Calculations on a W atom (in F5W; bonded to 5 F, and to O of the surface) of the adsorbed product of the step O-H* + WF6 → O-WF5* + HF on Ge(100)(2×1) with 0.5 ML OH and 0.5 ML H paired on each dimer, with OH confined to one side of the row (coverage 0.78 per nm²) with r2SCAN on r2SCAN+rVV10 geometries (remark: the product may have lower forms; less sure, as electrons probably drifted into a level that the hole pulls down) yield a net Bader charge of the core-ionized tungsten atom, core-hole charge included of 3.05 e and an extra electrons in the adsorbate's Bader volumes with the core hole relative to the ground state (overestimate of charge transfer) of 0.86.
Calculations on a W atom (bonded to 10 W at 2.57 to 3.20 Å and 2 Hf at 3.22 to 3.56 Å; 2.0 Å from the defect's centre; in the electrode's outer plane) at an O vacancy (1.9 Å into the monoclinic HfO2(010) from the electrode's outer plane) in a stack of monoclinic HfO2(010) between W(110) electrodes with 5.6 more O per nm² with r2SCAN (remark: one small model of the interface) yield a Bader charge on W in the ground state of -0.23 e.
Calculations on Sc on Hf's site next to W on Hf's site in HfZrO4 [Pc] (polar orthorhombic phase, Hf and Zr in alternate (001) planes, charge +1, atom: W with 7 O at 1.81 to 2.21 Å, part of the defect) with r2SCAN yield a ground-state Bader charge of W of 3.04 e.
With r2SCAN, we obtain for a single interstitial W atom in a-SiO₂ (charge +1, mean over cells' lowest sites) (remark: a learned potential made the glass) an electrons lost by W according to Bader charge analysis of 1.42 e and a total magnetisation of 2 μ_B.
With r2SCAN on r2SCAN+rVV10 geometries, we obtain for a surface W atom (bonded to 10 W, and to N and Ta of the adsorbate; 0.2 Å above the adsorbate-free surface's top heavy atom) beside the adsorbed product of the step Ta(NMe2)5 → Ta(NMe2)4* + NMe2* on clean (110) surface of tungsten (coverage 0.88 per nm²) (remark: the product may have lower forms) a Bader charge on W in the ground state of 0.16 e and a net Bader charge of the core-ionized tungsten atom, core-hole charge included of -0.45 e.
Calculations on an extra W atom in amorphous HfO2 (charge +2, mean over cells' lowest sites) with r2SCAN (remark: a learned potential made the glass) yield an electrons lost by W according to Bader charge analysis of 1.62 e and a total magnetisation of 1 μ_B.
With r2SCAN, we obtain for an extra W atom in phosphosilicate glass with one P to eight Si (charge 0, mean over cells' lowest sites) (remark: the glass is a bond-switching model) an electrons lost by W according to Bader charge analysis of 2.44 e and a total magnetisation of 0.0 μ_B.
With r2SCAN on r2SCAN+rVV10 geometries, we obtain for a W atom (in Cl4W; bonded to 4 Cl, and to N of the surface) of the adsorbed product of the step WCl5 → WCl4* + Cl* on clean TiN(100) (coverage 0.86 per nm²) (remark: may be in another magnetic state; the product may have lower forms) a Bader charge on W in the ground state of 1.50 e, a net Bader charge of the core-ionized tungsten atom, core-hole charge included of 1.10 e and an extra electrons in the adsorbate's Bader volumes with the core hole relative to the ground state (overestimate of charge transfer) of 1.24.